First-principles data

[r²SCAN] Si3Ge (space group P-4m2) in which B replaces 0.694% of the Si atoms (2.5×10²⁰ cm⁻³), ordered alloy, periodic array of neutral dopants, site beside 4 Si, at the undoped r2SCAN lattice, site symmetry -42m (remark: not checked against measurements; another form is close in energy, and other methods may prefer it): SOC correction to EV − EF in a rigid-band model of the pristine host at equal hole density = 0.035 eV
[r²SCAN] P6_3mc GaN with a substitutional Ge_Ga concentration of 6.1×10²⁰ cm⁻³ (1.39% of Ga sites), neutral dopants arranged periodically, cell fixed to the undoped r2SCAN cell (remark: not checked against measurements): SOC correction to EF − EC in a rigid-band model of the pristine host at equal electron density = 0.000 eV
[r²SCAN] SnO2 (P42/mnm) with P on 6.25% of the Sn sites (1.7×10²¹ cm⁻³), periodic array of neutral dopants, at the undoped r2SCAN lattice (remark: not checked against measurements): SOC correction to EF − EC in a rigid-band model of the pristine host at equal electron density = -0.001 eV
[r²SCAN] GaAs (F-43m) at a substitutional Zn doping level of 3.4×10²⁰ cm⁻³ (Ga-site dopant fraction x = 1.56%), neutral dopants arranged periodically, cell fixed to the undoped r2SCAN cell (remark: not checked against measurements): SOC correction to EV − EF in a rigid-band model of the pristine host at equal hole density = 0.086 eV
[r²SCAN] niobium-doped In2O3 (Ia-3) with [Nb_In] = 1.9×10²¹ cm⁻³ (6.25% of that sublattice), periodic array of neutral dopants, site beside 6 O, at the undoped r2SCAN lattice, site symmetry 2 (remark: not checked against measurements; another form is close in energy, and other methods may prefer it): SOC correction to EF − EC in a rigid-band model of the pristine host at equal electron density = -0.002 eV
[r²SCAN] InP (F-43m) with Be on 3.7% of the In sites (7.3×10²⁰ cm⁻³), periodic array of neutral dopants, at the undoped r2SCAN+rVV10 lattice (remark: not checked against measurements): SOC correction to EV − EF in a rigid-band model of the pristine host at equal hole density = 0.027 eV
[r²SCAN] GaAs (F-43m) with Si on 3.12% of the Ga sites (6.9×10²⁰ cm⁻³), periodic array of neutral dopants, at the undoped r2SCAN lattice (remark: not checked against measurements): SOC correction to EF − EC in a rigid-band model of the pristine host at equal electron density = -0.001 eV
[r²SCAN] 3C-SiC (F-43m) with Sb on 0.926% of the C sites (4.5×10²⁰ cm⁻³), periodic array of neutral dopants, at the undoped r2SCAN lattice (remark: not checked against measurements): SOC correction to EF − EC in a rigid-band model of the pristine host at equal electron density = -0.001 eV
[r²SCAN] InP (F-43m) with Be on 3.12% of the In sites (6.1×10²⁰ cm⁻³), periodic array of neutral dopants, at the undoped r2SCAN+rVV10 lattice (remark: not checked against measurements): SOC correction to EV − EF in a rigid-band model of the pristine host at equal hole density = 0.028 eV
[r²SCAN] aluminum-doped 4H-SiC (P6_3mc) containing 3.0×10²¹ cm⁻³ of substitutional Al_Si (6.25% of that sublattice), periodic array of neutral dopants, site beside 4 C (hexagonal), at the undoped r2SCAN lattice, site symmetry 3m (remark: not checked against measurements; another form is close in energy, and other methods may prefer it): SOC correction to EV − EF in a rigid-band model of the pristine host at equal hole density = 0.004 eV
[r²SCAN] 3C-SiC (F-43m) with Ga on 3.7% of the Si sites (1.8×10²¹ cm⁻³), periodic array of neutral dopants, at the undoped r2SCAN lattice (remark: not checked against measurements): SOC correction to EV − EF in a rigid-band model of the pristine host at equal hole density = 0.005 eV
[r²SCAN] GaAs (F-43m) at a substitutional Cd doping level of 3.4×10²⁰ cm⁻³ (Ga-site dopant fraction x = 1.56%), neutral dopants arranged periodically, cell fixed to the undoped r2SCAN cell (remark: not checked against measurements): SOC correction to EV − EF in a rigid-band model of the pristine host at equal hole density = 0.086 eV
[r²SCAN] antimony-doped 4H-SiC (P6_3mc) containing 1.0×10²¹ cm⁻³ of substitutional Sb_C (2.08% of that sublattice), periodic array of neutral dopants, site beside 4 Si (hexagonal), at the undoped r2SCAN lattice, site symmetry 3m (remark: not checked against measurements; another form is close in energy, and other methods may prefer it): SOC correction to EF − EC in a rigid-band model of the pristine host at equal electron density = 0.000 eV
[r²SCAN] 3C-SiC:Te (F-43m, 1.56% of C sites, [Te] = 7.6×10²⁰ cm⁻³), neutral dopants arranged periodically, cell fixed to the undoped r2SCAN cell (remark: not checked against measurements): SOC correction to EF − EC in a rigid-band model of the pristine host at equal electron density = 0.000 eV
[r²SCAN] 1.56 at.% Te-substituted Ge (Fd-3m, impurity density 6.8×10²⁰ cm⁻³), periodic array of neutral dopants, at the undoped r2SCAN lattice, conduction band edge taken at L (remark: not checked against measurements): SOC correction to EF − EC in a rigid-band model of the pristine host at equal electron density = 0.000 eV
[r²SCAN] ZnO (hexagonal, P63mc) with 2.78% Sb occupancy on the Zn site (1.2×10²¹ cm⁻³), neutral dopants in a periodic supercell, lattice constants fixed at the undoped r2SCAN values, 3m site symmetry (remark: not checked against measurements; another form is close in energy, and other methods may prefer it): SOC correction to EF − EC in a rigid-band model of the pristine host at equal electron density = 0.001 eV
[r²SCAN] ZnO (P63mc) with Ge on 2.78% of the Zn sites (1.2×10²¹ cm⁻³), periodic array of neutral dopants, at the undoped r2SCAN lattice (remark: not checked against measurements): SOC correction to EF − EC in a rigid-band model of the pristine host at equal electron density = 0.000 eV
[r²SCAN] InP (F-43m) at a substitutional Mg doping level of 3.1×10²⁰ cm⁻³ (In-site dopant fraction x = 1.56%), ordered neutral dopants, lattice constants fixed at pristine r2SCAN+rVV10 values (remark: not checked against measurements): SOC correction to EV − EF in a rigid-band model of the pristine host at equal hole density = 0.025 eV
[r²SCAN] Si3Ge (P-4m2) with Bi on 0.694% of the Si sites (2.5×10²⁰ cm⁻³), ordered alloy, periodic array of neutral dopants, site beside 2 Si and 2 Ge, at the undoped r2SCAN lattice, site symmetry mm2 (remark: not checked against measurements; another form is close in energy, and other methods may prefer it): SOC correction to EF − EC in a rigid-band model of the pristine host at equal electron density = 0.000 eV
[r²SCAN] Si3Ge (space group P-4m2) in which In replaces 2.08% of the Si atoms (7.5×10²⁰ cm⁻³), ordered alloy, periodic array of neutral dopants, site beside 2 Si and 2 Ge, at the undoped r2SCAN lattice, site symmetry mm2 (remark: not checked against measurements; another form is close in energy, and other methods may prefer it): SOC correction to EV − EF in a rigid-band model of the pristine host at equal hole density = 0.036 eV
[r²SCAN] SiGe (F-43m) with 6.25% of the Si atoms replaced by Ga (1.5×10²¹ cm⁻³), ordered alloy, neutral dopants in a periodic supercell, undoped r2SCAN lattice parameters (remark: not checked against measurements): SOC correction to EV − EF in a rigid-band model of the pristine host at equal hole density = 0.056 eV
[r²SCAN] arsenic-doped 4H-SiC (P6_3mc) containing 1.0×10²¹ cm⁻³ of substitutional As_Si (2.08% of that sublattice), periodic array of neutral dopants, site beside 4 C (quasi-cubic), at the undoped r2SCAN lattice, site symmetry 3m (remark: not checked against measurements; another form is close in energy, and other methods may prefer it): SOC correction to EF − EC in a rigid-band model of the pristine host at equal electron density = 0.000 eV
[r²SCAN] SiGe (F-43m) at a substitutional B doping level of 2.2×10²⁰ cm⁻³ (Si-site dopant fraction x = 0.926%), ordered alloy, neutral dopants in a periodic supercell, undoped r2SCAN lattice parameters (remark: not checked against measurements): SOC correction to EV − EF in a rigid-band model of the pristine host at equal hole density = 0.051 eV
[r²SCAN] Ge (Fd-3m) with B on 0.463% of the Ge sites (2.0×10²⁰ cm⁻³), periodic array of neutral dopants, at the undoped r2SCAN lattice, conduction band edge taken at L (remark: not checked against measurements): SOC correction to EV − EF in a rigid-band model of the pristine host at equal hole density = 0.084 eV